According to PBEsol, Ti3Pd4In2 in P-3m1, trigonal has a transverse speed of sound in a polycrystal of 1.682 km/s and an elastic Debye temperature of 225.0 K.
At the PBEsol level, Cs2SrPb2Se4 in C2/m shows a transverse speed of sound in a polycrystal of 1.297 km/s and an elastic Debye temperature of 131.3 K.
At the PET-MAD-S 1.6 (machine-learned potential) level, ordered BaCuP0.5Sb0.25As0.25 in Imm2, orthorhombic shows a transverse speed of sound in a polycrystal of 2.364 km/s and an elastic Debye temperature of 266.3 K.
At the PET-MAD-S 1.6 (machine-learned potential) level, Cs6K4AgAuBi4 in C2/m, monoclinic shows a transverse speed of sound in a polycrystal of 1.116 km/s and an elastic Debye temperature of 106.1 K.